LAK on r2SCAN geometries gives the metal with the most spin at an O vacancy (charge +1) in a-InGaZnO4 (cooling rate 3 K/ps) (remark: not checked against measurements; a learned potential made the glass; the isotropic part lacks core polarization; such forms are almost never the stable ones; most sites may ionize in a larger cell) an isotropic ¹¹⁵In hyperfine coupling (mean over 11 sites where that is In) of 3388 MHz, an isotropic hyperfine coupling constant (hfcc) of indium-115, minimum for the 11 sites in which that atom is indium of 1342 MHz, a maximum isotropic ¹¹⁵In hyperfine coupling constant among 11 sites where that atom is In of 6641 MHz, a scatter (1σ) of the isotropic ¹¹⁵In hyperfine coupling (over 11 sites where that is In) of 1501 MHz, an isotropic ¹¹⁵In hyperfine coupling (mean over the 4 sites where it's bonded to 4 O) of 3493 MHz and an isotropic ¹¹⁵In hyperfine coupling (mean over the 6 sites where it's bonded to 5 O) of 2775 MHz.